Li5PSe in P4/mmm
functional: PBEsol
a: 4.130 Å
length of lattice vector c: 6.109 Å
D_calc: 2.305 g cm⁻³
average nearest-neighbor distance ⟨dNN⟩: 2.552 Å

rhombohedral PtRu in R-3m
functional: r2SCAN
a: 2.736 Å
length of lattice vector c: 13.35 Å
D_calc: 17.05 g cm⁻³
average nearest-neighbor distance ⟨dNN⟩: 2.729 Å

trigonal Nb3Co2NiSi3 in P3m1, +2% uniaxial strain parallel to [0001]
functional: r2SCAN
a: 3.831 Å
length of lattice vector c: 10.76 Å
D_calc: 6.553 g cm⁻³
average nearest-neighbor distance ⟨dNN⟩: 2.394 Å
shortest center-to-vertex distance in the Co coordination polyhedron: 2.361 Å
maximum distance from Co to its first-shell neighbors: 3.003 Å

Sr5CaCd4 in P4/mmm
functional: r2SCAN
a: 4.053 Å
length of lattice vector c: 21.99 Å
D_calc: 4.265 g cm⁻³
average nearest-neighbor distance ⟨dNN⟩: 3.537 Å
shortest center-to-vertex distance in the Ca coordination polyhedron: 4.053 Å
maximum distance from Ca to its first-shell neighbors: 4.154 Å

trigonal Mn3NbCd8 in P3m1, 10 GPa
functional: PBEsol
a: 5.318 Å
length of lattice vector c: 8.488 Å
D_calc: 9.241 g cm⁻³
average nearest-neighbor distance ⟨dNN⟩: 2.688 Å
Cd-site bond distance averaged over the first neighbor shell: 2.836 Å

Cu (copper)
functional: r2SCAN
a: 3.579 Å
D_calc: 9.210 g cm⁻³
average nearest-neighbor distance ⟨dNN⟩: 2.530 Å
min. NN distance for Cu: 2.530 Å
experiment: a = 3.615 Å (fcc, precise measurement), density 8960 kg/m³, or 8.96 g/cm³ (at STP)

monoclinic V3InGa2O9 in P21
functional: PBE+U
a: 5.576 Å
b lattice parameter: 12.26 Å
length of lattice vector c: 5.659 Å
conventional unit-cell parameter β: 115.0 °

monoclinic GeSSe in P2
functional: r²SCAN+D3(BJ)
a: 3.514 Å
b lattice parameter: 5.719 Å
length of lattice vector c: 3.620 Å
D_calc: 4.193 g cm⁻³
average nearest-neighbor distance ⟨dNN⟩: 2.287 Å
conventional unit-cell parameter β: 90.02 °
experiment: GeSSe (β): density 3.6 g/cm³ (phase obtained by shock compression)

LuMn6FeO12 in C2/m
functional: PBE+U
a: 10.55 Å
b lattice parameter: 7.562 Å
length of lattice vector c: 7.279 Å
conventional unit-cell parameter β: 133.5 °

inverse Heusler Ti2FeGa
functional: r2SCAN
a: 6.038 Å
D_calc: 6.679 g cm⁻³
average nearest-neighbor distance ⟨dNN⟩: 2.614 Å
shortest center-to-vertex distance in the Fe coordination polyhedron: 2.614 Å
maximum distance from Fe to its first-shell neighbors: 2.614 Å

orthorhombic WTi2Al3 in Amm2, -2.4% uniaxial strain parallel to [001]
functional: r2SCAN
a: 4.027 Å
b lattice parameter: 3.826 Å
length of lattice vector c: 12.12 Å
D_calc: 6.414 g cm⁻³
average nearest-neighbor distance ⟨dNN⟩: 2.751 Å
shortest center-to-vertex distance in the W coordination polyhedron: 2.734 Å

Sr2Ag2PSb in P-6m2, at 1.5 GPa
functional: r2SCAN
a: 4.588 Å
length of lattice vector c: 8.339 Å
D_calc: 5.940 g cm⁻³
average nearest-neighbor distance ⟨dNN⟩: 2.868 Å
shortest center-to-vertex distance in the P coordination polyhedron: 2.649 Å
maximum distance from P to its first-shell neighbors: 2.649 Å

Sc5FeAg4 in P4/mmm
functional: PBEsol
a: 3.231 Å
length of lattice vector c: 17.50 Å
D_calc: 6.472 g cm⁻³
average nearest-neighbor distance ⟨dNN⟩: 2.851 Å

orthorhombic Ni3AgCuGa3 in Pmm2, (100)-plane biaxial strain: +0.75%
functional: r2SCAN
a: 2.713 Å
b lattice parameter: 7.418 Å
length of lattice vector c: 5.203 Å
D_calc: 8.829 g cm⁻³
average nearest-neighbor distance ⟨dNN⟩: 2.462 Å
shortest center-to-vertex distance in the Ga coordination polyhedron: 2.436 Å

Rb2LiAuH6 in I4/mmm
functional: PBEsol
a: 5.617 Å
length of lattice vector c: 9.685 Å
D_calc: 4.140 g cm⁻³
average nearest-neighbor distance ⟨dNN⟩: 1.934 Å

monoclinic Ta2W5 in C2/m
functional: r2SCAN
a: 9.624 Å
b lattice parameter: 4.528 Å
length of lattice vector c: 5.312 Å
D_calc: 18.48 g cm⁻³
average nearest-neighbor distance ⟨dNN⟩: 2.758 Å
conventional unit-cell parameter β: 95.90 °

orthorhombic ordered NaSi0.75Ge0.25 in Pmm2, (010)-plane biaxial strain: +0.5%
functional: r2SCAN
a: 3.841 Å
b lattice parameter: 4.677 Å
length of lattice vector c: 10.72 Å
D_calc: 2.146 g cm⁻³
average nearest-neighbor distance ⟨dNN⟩: 2.724 Å
shortest center-to-vertex distance in the Na coordination polyhedron: 3.096 Å

trigonal ordered Hf0.5Ti0.5SSe in P-3m1, (0001)-plane biaxial strain: +0.5%
functional: r²SCAN+D3(BJ)
a: 3.602 Å
length of lattice vector c: 11.81 Å
D_calc: 5.609 g cm⁻³
average nearest-neighbor distance ⟨dNN⟩: 2.549 Å
shortest center-to-vertex distance in the Hf coordination polyhedron: 2.633 Å
maximum distance from Hf to its first-shell neighbors: 2.633 Å

1T-silicon ditelluride in P-3m1
functional: r²SCAN+rVV10
a: 3.784 Å
length of lattice vector c: 6.766 Å
D_calc: 5.606 g cm⁻³
average nearest-neighbor distance ⟨dNN⟩: 2.714 Å
min. NN distance for Si: 2.714 Å
experiment: SiTe2 (CdI2 type, P-3m1): density 4.39 g/cm³ (pycnometry)

trigonal SnPt3Se8 in P-3m1
functional: r²SCAN+D3(BJ)
a: 3.751 Å
length of lattice vector c: 21.93 Å
D_calc: 8.298 g cm⁻³
average nearest-neighbor distance ⟨dNN⟩: 2.561 Å

Ca2ZrTiO6 in P4/mmm
functional: r2SCAN
a: 4.009 Å
length of lattice vector c: 7.951 Å
D_calc: 4.097 g cm⁻³
average nearest-neighbor distance ⟨dNN⟩: 2.113 Å

Cr4Zn2CN in P-3m1
functional: PBEsol
a: 2.781 Å
length of lattice vector c: 12.69 Å
D_calc: 7.125 g cm⁻³
average nearest-neighbor distance ⟨dNN⟩: 2.105 Å

Ag4Co3IrTe8 in R-3m, -2% biaxial strain in the (0001) plane
functional: r2SCAN
a: 7.572 Å
length of lattice vector c: 24.08 Å
D_calc: 7.587 g cm⁻³
average nearest-neighbor distance ⟨dNN⟩: 2.581 Å
shortest center-to-vertex distance in the Ag coordination polyhedron: 2.668 Å
maximum distance from Ag to its first-shell neighbors: 2.686 Å

tetragonal YSc2Pd3 in P4/mmm
functional: r2SCAN
a: 3.343 Å
length of lattice vector c: 10.22 Å
D_calc: 7.237 g cm⁻³
average nearest-neighbor distance ⟨dNN⟩: 2.869 Å
shortest center-to-vertex distance in the Sc coordination polyhedron: 2.820 Å
maximum distance from Sc to its first-shell neighbors: 2.876 Å